DFT results

r2SCAN+rVV10 gives CsRbBr [P3m1] a volume of 62.3 Å³/atom.